Calculated properties

transition-state theory on ωB97M-V//r²SCAN+rVV10 with a CCSD(T) cluster correction gives the reaction O-H* + O-TiI3* → (O)2TiI2* + HI (later ligand exchange; following O-H* + TiI4 → O-TiI3* + HI; the grafted Ti is bonded to one O and one OH of the surface) on OH-covered a-SiO2 with 4.1 OH nm⁻² (A = 1.45 nm² per surface cell) (remark: r2SCAN+rVV10 missed its lab check on barriers; one patch of a glass that a learned potential made) a log k (base 10, s⁻¹), 100 °C of 4.8, a log k (base 10, s⁻¹), 200 °C of 6.3, a log k (base 10, s⁻¹), 300 °C of 7.3 and a log k (base 10, s⁻¹), 400 °C of 8.0.